Formula  Symmetry  Case  Theory  Result
YLuO<sub>3</sub>  Pnma  (100) in-plane biaxial strain of +1.5%  r²SCAN  longest Lu bond length in the first coordination shell 2.301 angstrom; ε<sub>⊥</sub> (normal to the (100) plane) -0.965 %
LuVO<sub>3</sub>  Pnma  external pressure of 10 GPa  r²SCAN  longest Lu bond length in the first coordination shell 2.596 angstrom; ΔV/V<sub>0</sub> -4.404 %
Lu<sub>3</sub>AlO<sub>6</sub>  Cmc2<sub>1</sub>  -  HSE  longest Lu bond length in the first coordination shell 2.532 angstrom